DFT results

RPBE//rev-vdW-DF2 gives the reaction cyclo[CH(SiI2)CHCHCHCH]* → cyclo[CH(SiI)CHCHCHCH]* + I* on Si-terminated hexagonal MoSi2(10-11) (remark: the surface itself rearranges; no saddle, as the path falls straight to the products) an energy barrier of the proposed pathway from the adsorbed reactant of 0.48 eV.
r2SCAN+rVV10 predicts that the 180° domain boundary on (11-20) in wurtzite GaN (inversion domain boundary of armchair type, +1% equibiaxial strain ⊥ c) (remark: this method missed its lab check) has an expansion across the domain wall of 6 pm.
r2SCAN ΔSCF gives zinc replacing indium in c-indium sesquioxide (charge -1, on the In site with 6 O at 2.18 Å, atom: In with 6 O at 2.14 to 2.24 Å, 3.3 Å from the defect) (remark: such values missed their lab check, which had only other elements) an indium 3d core-electron binding energy minus its value at the same site in the defect-free lattice of -0.44 eV, an In 3d BE shift referenced to the mean over In sites in the pristine host of -0.43 eV, an In 3d initial-state CLS vs. the equivalent site in defect-free bulk of -0.43 eV and a final-state relaxation contribution to the In 3d BE shift from the perfect-lattice value at the same site of -0.01 eV.
one-shot HSE06 on r2SCAN+rVV10 orbitals and geometries predicts that a free-standing ZrO2 slab (parent phase: tetragonal P42/nmc, orientation: (101), cation layers: 6) (Miller indices based on a 3.6 × 3.6 × 5.2 Å unit cell, unpassivated, 1 Sr_Zr + 1 V_O per 45 Å² cell, Sr in the first subsurface cation layer) (remark: not checked against measurements) has an E_sol vs. SrO (rock salt, consumed) and ZrO2 (monoclinic, released) of -0.777 eV per Sr.